Hᵢ in Al₂Nb₃C (P4₁32) was studied in r2SCAN meta-GGA, where its Eb of one added H atom equals -0.36 eV, its relaxation volume Ω_rel of an interstitial hydrogen atom equals 2.2 Å3 and its total magnetic moment of the cell with one extra H atom relative to the pristine cell equals 0.00 μ_B.
Interstitial H in Cu7Zn4Ge (P1) was studied in r2SCAN meta-GGA, where its Eb of one added H atom equals -0.66 eV, its relaxation volume Ω_rel of an interstitial hydrogen atom equals 4.8 Å3 and its total magnetic moment of the cell with one extra H atom relative to the pristine cell equals 0.00 μ_B.
Within r2SCAN meta-GGA, interstitial H in BaAgIn2Sn (I4mm) is found to have an Eb of one added H atom of -0.44 eV, a relaxation volume Ω_rel of an interstitial hydrogen atom of 6.1 Å3 and a total magnetic moment of the cell with one extra H atom relative to the pristine cell of 0.00 μ_B.
Interstitial H in Pu2Ni2Sn (P4/mbm) was studied in r2SCAN meta-GGA, where its Eb of one added H atom equals 0.39 eV, its relaxation volume Ω_rel of an interstitial hydrogen atom equals 3.4 Å3 and its total magnetic moment of the cell with one extra H atom relative to the pristine cell equals 0.08 μ_B.
Within r2SCAN meta-GGA, interstitial H in NiPd2Te2 (Ibam) is found to have an Eb of one added H atom of -0.59 eV, a relaxation volume Ω_rel of an interstitial hydrogen atom of 6.0 Å3 and a total magnetic moment of the cell with one extra H atom relative to the pristine cell of 0.00 μ_B.
Within r2SCAN meta-GGA, Hᵢ in ordered FeGe₀.₅Si₀.₅ (P4/mmm) is found to have an Eb of one added H atom of -1.68 eV, a relaxation volume Ω_rel of an interstitial hydrogen atom of 6.1 Å3 and a total magnetic moment of the cell with one extra H atom relative to the pristine cell of 0.85 μ_B.
Within r2SCAN meta-GGA, interstitial H in Pd7B3 (P63mc) is found to have an Eb of one added H atom of -0.15 eV, a relaxation volume Ω_rel of an interstitial hydrogen atom of 3.4 Å3 and a total magnetic moment of the cell with one extra H atom relative to the pristine cell of 0.00 μ_B.
Within r2SCAN meta-GGA, Hᵢ in gadolinium dihydride (Fm-3m) is found to have an Eb of one added H atom of 0.39 eV, a relaxation volume Ω_rel of an interstitial hydrogen atom of 1.8 Å3 and a total magnetic moment of the cell with one extra H atom relative to the pristine cell of 0.00 μ_B.